Calculated properties

Formula & Space group & System & Theory & Result \\
\hline
Ge₃O₈Si & No. 12 & - & r²SCAN & ΔEf -2.11 eV/atom \\
Ge₂O₆Sn & No. 21 & - & GGA-PBE & volume 18.8 Å^3/atom \\
MgLa2O4 & I4/mmm & +0.75% shear strain between [110] and [001] & GGA-PBEsol & average electron effective mass 0.55 m₀ \\
Ge₆NbSi₄Sn & No. 21 & - & SevenNet-l3i5 (machine-learned potential) & lowest Γ-point phonon frequency excluding acoustic modes (imaginary reported as negative) 41.18 cm⁻¹ \\
AuC₂N₂Na & No. 148 & - & SevenNet-0 (machine-learned potential) & Hill shear modulus 8.27 GPa; Young's modulus E in the Hill approximation 22.14 GPa; elastic modulus C11 24.44 GPa; elastic modulus C12 11.68 GPa; elastic modulus C13 22.02 GPa; elastic modulus C33 90.92 GPa \\
CuSn₃Zr₅ & No. 193 & - & LAK & volume 22.1 Å^3/atom \\
Be₃CdS₂Te₂ & No. 160 & - & GGA-PBE & lowest Γ-point phonon frequency excluding acoustic modes (imaginary reported as negative) 46.74 cm⁻¹; mean high-frequency relative permittivity 6.665 \\
GeSi₅W₃ & No. 42 & at 4 GPa & PET-MAD-S 1.6 (machine-learned potential) & volume 13.4 Å^3/atom \\